{"compound": "orthorhombic Cs2Pd3Se6U", "space_group": "No. 69", "method": "r2SCAN+rVV10 shifted to the HSE06 gap", "refractive index at 589 nm (along a)": 2.98, "refractive index at 589 nm (along b)": 2.71, "refractive index at 589 nm (along c)": 2.87}
{"compound": "Cs2PbCrBr6", "space_group": "I4/mmm", "method": "r2SCAN+U+rVV10 shifted to the HSE06 gap", "refractive index at 589 nm (across c)": 2.33, "refractive index at 589 nm (along c)": 2.01}
{"compound": "monoclinic GeNa2PuSe4", "space_group": "No. 10", "method": "r2SCAN+rVV10 shifted to the HSE06 gap", "refractive index at 589 nm (nearly perpendicular to the bc plane)": 2.69, "refractive index at 589 nm (at 8° from c)": 2.86, "refractive index at 589 nm (along b)": 3.04}
{"compound": "tetragonal Ba4Ga2S5Te2", "space_group": "No. 127", "method": "r2SCAN+rVV10 shifted to the HSE06 gap", "refractive index at 589 nm (across c)": 2.53, "refractive index at 589 nm (along c)": 2.63}
{"compound": "CsUVO6", "space_group": "P21/c", "observed": "refractive index 2.79 (at 589 nm, greatest principal value, synthetic anhydrous analogue of margaritasite)", "method": "r2SCAN shifted to the HSE06 gap", "refractive index at 589 nm (nearly perpendicular to the ab plane)": 1.97, "refractive index at 589 nm (along b)": 1.98, "refractive index at 589 nm (at 6° from a)": 2.00}
{"compound": "C12H6KN4O2S", "space_group": "P21/m", "method": "r2SCAN+rVV10 shifted to the HSE06 gap", "refractive index at 589 nm (along b)": 1.63, "refractive index at 589 nm (at 42° from a)": 2.31, "refractive index at 589 nm (at 23° from c)": 2.42}
{"compound": "Li2CaPbCl6", "space_group": "R3", "method": "r2SCAN shifted to the HSE06 gap + spin-orbit coupling", "refractive index at 589 nm (across c)": 1.90, "refractive index at 589 nm (along c)": 1.87}
{"compound": "CoB2S4O16", "space_group": "P21/c", "method": "r2SCAN+U shifted to the HSE06 gap", "refractive index at 589 nm (at 56° from c)": 1.60, "refractive index at 589 nm (along b)": 1.61, "refractive index at 589 nm (at 27° from a)": 1.63}
{"compound": "monoclinic dilithium naphthalenedicarboxylate (C12H6Li2O4)", "space_group": "No. 14", "method": "r2SCAN+rVV10 shifted to the HSE06 gap", "refractive index at 589 nm (at 30° from c)": 1.65, "refractive index at 589 nm (along b)": 1.98, "refractive index at 589 nm (at 20° from a)": 2.36}
{"compound": "monoclinic C10H20N2NiS4", "space_group": "No. 14", "method": "r2SCAN+rVV10 shifted to the HSE06 gap", "refractive index at 589 nm (at 37° from c)": 1.70, "refractive index at 589 nm (along b)": 1.89, "refractive index at 589 nm (at 43° from a)": 1.93}
{"compound": "monoclinic Cs3O9PbPu2", "space_group": "No. 8", "method": "r2SCAN shifted to the HSE06 gap", "refractive index at 589 nm (at 6° from a)": 2.33, "refractive index at 589 nm (nearly perpendicular to the ab plane)": 2.42, "refractive index at 589 nm (along b)": 2.45}
{"compound": "rhombohedral zinc hexafluorostannate (ZnSnF6)", "space_group": "No. 148", "method": "r2SCAN shifted to the HSE06 gap", "refractive index at 589 nm (across c)": 1.47, "refractive index at 589 nm (along c)": 1.48}
{"compound": "rhombohedral F2IK", "space_group": "No. 166", "method": "r2SCAN shifted to the HSE06 gap + spin-orbit coupling", "refractive index at 589 nm (across c)": 1.53, "refractive index at 589 nm (along c)": 1.79}
{"compound": "triclinic C15H18N2O3", "space_group": "No. 2", "method": "r2SCAN+rVV10 shifted to the HSE06 gap", "refractive index at 589 nm (at 21° from b)": 1.61, "refractive index at 589 nm (at 51° from c)": 1.87, "refractive index at 589 nm (at 44° from c)": 2.01}
{"compound": "monoclinic CdCl5MnTl", "space_group": "No. 15", "method": "r2SCAN+U+rVV10 shifted to the HSE06 gap", "refractive index at 589 nm (at 26° from a)": 1.87, "refractive index at 589 nm (at 47° from c)": 1.89, "refractive index at 589 nm (along b)": 1.90}
{"compound": "monoclinic Cl8K2Mn3", "space_group": "No. 12", "method": "r2SCAN+U+rVV10 shifted to the HSE06 gap", "refractive index at 589 nm (at 9° from a)": 1.70, "refractive index at 589 nm (nearly perpendicular to the ab plane)": 1.71, "refractive index at 589 nm (along b)": 1.71}
{"compound": "rhombohedral nickel phosphorus triselenide (NiPSe3)", "space_group": "No. 148", "method": "r2SCAN+rVV10 shifted to the HSE06 gap", "refractive index at 589 nm (across c)": 3.70, "refractive index at 589 nm (along c)": 2.73}
{"compound": "monoclinic yttrium arsenate (YAsO4)", "space_group": "No. 14", "method": "r2SCAN shifted to the HSE06 gap", "refractive index at 589 nm (along b)": 1.84, "refractive index at 589 nm (at 26° from c)": 1.85, "refractive index at 589 nm (at 11° from a)": 1.91}
{"compound": "hexagonal BrLi10N3", "space_group": "No. 187", "method": "r2SCAN shifted to the HSE06 gap", "refractive index at 589 nm (across c)": 2.21, "refractive index at 589 nm (along c)": 2.19}
{"compound": "monoclinic BiCs3Sm2Te6", "space_group": "No. 12", "method": "r2SCAN+rVV10 shifted to the HSE06 gap", "refractive index at 589 nm (perpendicular to the ab plane)": 2.82, "refractive index at 589 nm (along b)": 3.14, "refractive index at 589 nm (along a)": 3.14}
{"compound": "monoclinic Ba2BiNpO6", "space_group": "No. 12", "method": "r2SCAN shifted to the HSE06 gap", "refractive index at 589 nm (at 20° from a)": 2.21, "refractive index at 589 nm (along b)": 2.24, "refractive index at 589 nm (at 15° from c)": 2.25}
{"compound": "monoclinic AmCr4La3O12", "space_group": "No. 6", "method": "r2SCAN+U shifted to the HSE06 gap", "refractive index at 589 nm (at 14° from b)": 2.16, "refractive index at 589 nm (at 29° from c)": 2.17, "refractive index at 589 nm (at 27° from a)": 2.18}
{"compound": "rhombohedral BaO6Sr2Te", "space_group": "No. 148", "method": "r2SCAN shifted to the HSE06 gap", "refractive index at 589 nm (across c)": 1.85, "refractive index at 589 nm (along c)": 1.83}
{"compound": "monoclinic LuNiRbS3", "space_group": "No. 11", "method": "r2SCAN+rVV10 shifted to the HSE06 gap", "refractive index at 589 nm (at 30° from a)": 2.17, "refractive index at 589 nm (at 50° from c)": 3.03, "refractive index at 589 nm (nearly perpendicular to the ac plane)": 6.04}